| Crystal | Symmetry | System | Theory | Remark | E_f [eV] |
|---|---|---|---|---|---|
| ordered GaAs0.125Sb0.875 | No. 3 | neutral Sb on the Ga site (Sb_{Ga}) (site 2 of 4), 32-atom host supercell, chemical potentials taken from the elemental phases | mBEEF | doubtful: it includes the strain energy of another functional's geometry | 1.92 |